CoNiAl₁₂ [#2], +1.2% [001] uniaxial strain | DFT (r2SCAN) | longest distance from Al to its first shell of neighbours 3.008 Å
MgCd₅ZnTe₇ [#160], +2% [112̄0] uniaxial strain | PET-OMAD-S (machine-learned potential) | energy relative to the unstrained cell 1.497 meV/atom | uniaxial stress, positive in tension 0.738 GPa
MnFe₂CoNi [#42], +1% [010] uniaxial strain | HSE12s | theoretical band gap 0.00 eV
CSe₂ [#136] | optB88-vdW | theoretical band gap 2.04 eV
FeCoPt [#194], under 6 GPa | DFT-PBEsol (remark: doubtful) | magnetocrystalline anisotropy (positive for an easy axis) -2.815 meV/atom | magnetocrystalline anisotropy per volume (positive for an easy axis) -37.09 MJ/m³
Zr3Fe2Cu [Cmmm], -1% biaxial strain in the (001) plane | DFT (r2SCAN) | density of states within about 0.2 eV of the Fermi level 0.589 states/eV per atom | energy relative to the unstrained cell 3.020 meV/atom | mean in-plane stress, positive in tension -2.856 GPa
Zr3TiSe8 [Cmmm], +1.5% uniaxial strain along [010] | DFT-PBEsol | volume 25.2 Å³/atom
Mn2Co3Si [Cmmm], -3% biaxial strain in the (001) plane | DFT-PBEsol | volume 10.6 Å³/atom